Calculated properties

compound	symmetry	functional	remark	ΔHf [eV/atom]	experimental value
tetragonal PdAuAgIn	I-4m2	WC	doubtful: it includes the strain energy of another functional's geometry	-0.25	-
MgCuP	F-43m	PET-OMat-S (machine-learned potential)	-	-0.38	-
tetragonal NbW4Si10	I4/mmm	PBEsol	-	-0.47	-
trigonal Pb2CdSeTe2	P3m1	HSE06	-	-0.48	-
orthorhombic ordered K2LiAl0.5Ga0.5P2	I222	r2SCAN	-	-0.74	-
orthorhombic LaCoIr	Imma	MACE-MPA-0 (machine-learned potential)	-	-0.41	-
HfN	P63/mmc	PBEsol	-	-1.95	HfN (B1, Fm-3m): formation enthalpy = -88.2 kcal/mol (298 K)
tetragonal VGa3	I4/mmm	LDA	doubtful: it includes the strain energy of another functional's geometry	-0.21	-
orthorhombic BaPtNiAl5	Imm2	r²SCAN+rVV10	doubtful: it includes the strain energy of another functional's geometry	-0.66	-
In2Te2S3	C2/m	r²SCAN+D4	doubtful: it includes the strain energy of another functional's geometry	-0.38	-
cubic MgHfPtZn	F-43m	LDA	doubtful: it includes the strain energy of another functional's geometry	-0.65	-
monoclinic Nb2RhS6	C2/m	r²SCAN+SOC	doubtful: it includes the strain energy of another functional's geometry	-0.98	-
In3GaAl2As5P	Cm	PET-OMAD-S (machine-learned potential)	-	-0.29	-
tetragonal Ru2RhPt	P4mm	r²SCAN+rVV10	doubtful: it includes the strain energy of another functional's geometry	0.00	-
monoclinic Ru3Pt2Ag	Cm	PBEsol	-	0.17	-
orthorhombic Al5AsTe2Se2	Immm	r2SCAN	-	-0.33	-